Task: estimate the r2SCAN+D3(BJ) result for C$_{11}$H$_{8}$BrN$_{3}$O in P-1, no. 2 (under 4 GPa) (remark: doubtful).
Answer: electron band mass 2.31 m0

Task: estimate the PBEsol+DMFT result for SrRuO3 in Pnma.
Answer: maximum long-time d-shell magnetic moment in the paramagnetic phase 1.196 Bohr magnetons, highest instantaneous on-site magnetic moment of the d electrons 1.851 Bohr magnetons and quasiparticle mass renormalisation 2.533

Q: What does MS-PBEl give for Co$_{2}$Si$_{3}$Ge in Pn-3m, no. 224?
A: The DOS near E$_{F}$ (about ±0.4 eV) is 0.326 states/eV per atom.

Task: estimate the r2SCAN+rVV10 result for TiW in Cmmm, no. 65 (remark: doubtful: it includes the strain energy of another functional's geometry).
Answer: ΔE vs. Fd-3m order 25.68 meV/atom

Task: estimate the TASK result for CrC in I4$_{1}$/amd, no. 141 (at the lattice parameters of CrB) (remark: doubtful: a control may not isolate what it is meant to, or may not be quite as described).
Answer: DOS near E$_{F}$ (about ±0.2 eV) 0.538 states/eV per atom, spin polarization near E$_{F}$ 4.49 % and maximum spin magnetic moment on a single atom 2.290 Bohr magnetons

Q: What does r²SCAN give for Sr$_{4}$P$_{2}$ClI in R-3m, no. 166?
A: The electron band mass is 0.46 m0.

Task: estimate the HSE result for Mg$_{5}$TeSe$_{4}$ in Immm, no. 71 ((100)-plane biaxial strain: +2%, cell clamped out of plane).
Answer: calculated energy band gap 1.46 eV

Task: estimate the SG4 result for MgAl2GeN4 in I-42m.
Answer: static k value 8.8